DFT results

HSE12s gives rhombohedral Au2AsSe [R-3m, no. 166] a theoretical band gap of 0.00 eV.
r2SCAN+D3(BJ) gives rhombohedral AgCN [R3m, no. 160] (+1% (11-20) biaxial strain) (remark: doubtful: it relaxed to a cell whose proportions differ from the given one's by over 8%) a theoretical band gap of 3.17 eV.
HSE06 hybrid DFT predicts that trigonal CdS [P3_121, no. 152] has a theoretical band gap of 1.61 eV. In experiments on CdS (phase not stated), the band gap is 2.4 eV (bulk macrocrystals).
HSE06 hybrid DFT gives In4Al3As6Sb [R3m] a theoretical band gap of 0.84 eV.
HSE12 predicts that trigonal Co3NiAl4 [P3m1, no. 156] has a theoretical band gap of 0.00 eV.
HSE06 hybrid DFT gives BaLaC [P4/nmm] (on the lattice of BaLaO) a theoretical band gap of 0.00 eV.
PBE0-1/3 gives CdAl4SbAs3Se [Pm] (+1.5% biaxial strain in the (100) plane) a theoretical band gap of 2.72 eV.
r2SCAN+D3(BJ) gives monoclinic ordered Ga2S2Te0.5Se0.5 [Cm, no. 8] (cell parameters taken from Al4S4TeSe) a theoretical band gap of 0.23 eV.